Calculated properties

At the r2SCAN level, a (110)-oriented Sc5Rh4Sn surface [P4/mmm, no. 123] (thickness t = 4.4 Å) (remark: doubtful) shows an electronic DOS in a window of about ±0.2 eV centered on the Fermi energy of 0.628 states/eV per atom. According to HSE06, LaCuO3 [Ama2] has an E_form of -2.04 eV/atom. At the optB88-vdW level, Ta(Mo) (site 2 of 2) in Mo2AlC [R3m, no. 160] (1 out of 14) shows an electronic DOS in a window of about ±0.4 eV centered on the Fermi energy of 0.576 states/eV per atom. At the r2SCAN+D3(BJ)-ATM level, the (11-20) surface of Au3In3Sb [R-3] (8.3 Å film) (remark: doubtful) shows an electronic DOS in a window of about ±0.2 eV centered on the Fermi energy of 0.352 states/eV per atom. At the r2SCAN level, P(S) in YPd3S4 [Pm-3n, no. 223] (1 out of 16) shows an electronic DOS in a window of about ±0.4 eV centered on the Fermi energy of 0.259 states/eV per atom. At the PBEsol level, Si3Ge5 [Cm] shows a ΔE_mix vs. P63/mmc Si and P63/mmc Ge of 12.19 meV atom⁻¹. At the LDA level, neutral V(N) (site 2 of 3) in Zr5TiN6 [P-3m1, no. 164] (36-site supercell, all Δμ = 0 relative to the elemental phases) (remark: doubtful: it includes the strain energy of another functional's geometry) shows an energy of formation of 3.58 eV. When undoped WO3 (phase not stated) is measured, the band gap is 2.8 eV (indirect, approximate). According to HSE06, Hf(W) in β-tungsten trioxide [Pbcn, no. 60] (1 out of 8) (remark: doubtful: the k-mesh, or the interpolation on it, may be too coarse) has a theoretical largest energy gap near the Fermi level of 2.558 eV, a net spin magnetic moment per cell of 0.500 μB and a largest on-site spin moment of 0.077 μB.